We ran HSE06 ΔSCF on r2SCAN+rVV10 geometries on a C atom (in C6H16HfN2; bonded to 2 H, N and C; one of 2 alike) of the adsorbed product of the step O-H* + O-Hf(NEtMe)3* → (O)2Hf(NEtMe)2* + HNEtMe (earlier: Hf(NEtMe)4 binds at O-H and loses NEtMe as HNEtMe) on hydroxylated hexagonal La2O3(0001) (10.0 OH/nm²) (surface coverage 0.83 nm⁻²) (remark: not checked against measurements; one of several forms of this termination; the surface is metastable, as it has a lower form; the product may have lower forms; a little less sure, as it converged slowly) and found that its core-level C 1s binding-energy shift (relative to C bonded to 2 H, N and C in gaseous Hf(NEtMe)4) is -1.64 eV.
We ran PBEsol ΔSCF on r2SCAN+rVV10 geometries on a C atom (in C4H10AlO4; bonded to 3 H and C; one of 2 alike) of the adsorbed product of the step O-AlMe(OiPr)* + O3 → O-Al(OiPr)(CH2-OOOH)* (earlier: AlMe2(OiPr) monomer binds at O-H and loses Me as CH4) on α-cristobalite SiO2 (101) with silanol number αOH = 4.9 nm⁻² (single silanols) (surface coverage 0.61 nm⁻²) (remark: not checked against measurements; the product may have lower forms) and found that its core-level C 1s binding-energy shift (relative to C bonded to 3 H and C in gaseous AlMe2(OiPr)) is -0.38 eV.
When a C atom (bonded to 3 H and Si; one of 3 alike) of intact adsorbed SiMe3(NEt2) on clean (0001) surface of ruthenium (surface coverage 0.99 nm⁻²) is calculated with PBEsol ΔSCF on r2SCAN+rVV10 geometries (remark: not checked against measurements; the hole is probably overscreened in this small cell; a charge-transfer final state, so the main line may lie higher), the core-level C 1s binding-energy shift (relative to C bonded to 3 H and Si in gaseous SiMe3(NEt2), after adding the adsorbate-free surface's work function) is 0.57 eV.
We ran r2SCAN ΔSCF on r2SCAN+rVV10 geometries on a C atom (in C4H10Ga; bonded to 2 H, C and Ga) of reacted GaEt3 (split into C4H10Ga (on Si and Ti) and C2H5 (on Si and Ti)) on clean C54-TiSi2(001) (surface coverage 0.64 nm⁻²) (remark: not checked against measurements; the thin slab distorts; the surface is metastable, as it has a lower form; other products may be lower) and found that its core-level C 1s binding-energy shift (relative to C bonded to 2 H, C and Ga in gaseous GaEt3, after adding the adsorbate-free surface's work function) is -1.18 eV, its initial-state part of the C 1s shift (relative to C bonded to 2 H, C and Ga in gaseous GaEt3, after adding the adsorbate-free surface's work function) is 1.18 eV and its final-state (screening) part of the C 1s shift (relative to C bonded to 2 H, C and Ga in gaseous GaEt3, after adding the adsorbate-free surface's work function) is -2.36 eV.
We ran HSE06 ΔSCF on r2SCAN+rVV10 geometries on a C atom (in C6H16NSi; bonded to 3 H and C; one of 4 alike) of reacted SiH3(NiPr2) (split into C6H16NSi (on O) and H (on Hf)) on bare, unpassivated (-111) surface of the monoclinic polymorph of HfO2 (surface coverage 0.76 nm⁻²) (remark: not checked against measurements; other products may be lower) and found that its core-level C 1s binding-energy shift (relative to C bonded to 3 H and C in gaseous SiH3(NiPr2)) is -0.14 eV.
When a C atom (bonded to 3 F and C) of intact adsorbed CF3COOH on clean (111) surface of rhodium (surface coverage 1.01 nm⁻²) is calculated with PBEsol ΔSCF on r2SCAN+rVV10 geometries (remark: not checked against measurements), the core-level C 1s binding-energy shift (relative to C bonded to 3 F and C in gaseous CF3COOH, after adding the adsorbate-free surface's work function) is -2.78 eV.
When a C atom (bonded to F, and to 3 Ir of the surface) of intact adsorbed CF on clean (111) surface of iridium (surface coverage 0.98 nm⁻²) is calculated with PBEsol ΔSCF on r2SCAN+rVV10 geometries (remark: not checked against measurements), the core-level C 1s binding-energy shift (relative to C bonded to 4 H in gaseous CH4, after adding the adsorbate-free surface's work function) is 0.67 eV.
When a C atom (bonded to 2 O, and to 2 Mo of the surface) of intact adsorbed CO2 on Mo(110) slab with a p(2×1) array of O adatoms in threefold-coordinated hollows (½ monolayer) (surface coverage 0.89 nm⁻²) is calculated with PBEsol ΔSCF on r2SCAN+rVV10 geometries (remark: not checked against measurements), the core-level C 1s binding-energy shift (relative to C bonded to 2 O in gaseous CO2, after adding the adsorbate-free surface's work function) is -6.04 eV.